Computed values

amorphous SiO<sub>2</sub> film surface with an areal OH density of 4.1/nm², reaction O-H* + CCTBA → O-Co2(CO)6(C6H10·H)* (CCTBA = dicobalt hexacarbonyl tert-butylacetylene), 1.45 nm² cell, gas at 10 Pa
functional: transition-state theory on rev-vdW-DF2//r2SCAN+rVV10
remark: this method missed its lab check on sticking probabilities; one patch of a glass that a learned potential made; the adsorbed and transition states count from slightly different forms of the surface; the product can fall back, so it assumes a further step that takes 1 s; the reference surface relaxed to a lower form; the slab has a lower form; with estimated vibrations
log10(r<sub>net</sub> / s⁻¹) per site at 150 °C, competing reactions neglected: -13.7
log10(r<sub>net</sub> / s⁻¹) per site at 250 °C, competing reactions neglected: -14.2
log10(r<sub>net</sub> / s⁻¹) per site at 350 °C, competing reactions neglected: -14.6
log10(r<sub>net</sub> / s⁻¹) per site at 450 °C, competing reactions neglected: -14.8

amorphous InGaZnO4 of low density (4.75 g/cm³), O atom (bonded to 1 In, 2 Ga and 1 Zn; to 1 In and 2 Ga without the defect; 2.86 Å from the defect) at interstitial H (charge -1; as H on metal; nearest metals Ga at 1.5 Å, Ga at 3.2 Å and In at 4.0 Å)
functional: r²SCAN
remark: not checked against measurements; a learned potential made the glass; usually not the lowest form at this charge; without the cell's charged background, about 0.2 eV higher per unit of positive charge; with the core hole its sign may differ
initial-state O 1s core-level binding energy shift relative to the O average in the defect-free film: 0.65 eV
initial-state O 1s core-level binding energy shift relative to the same atom in the defect-free structure: 0.14 eV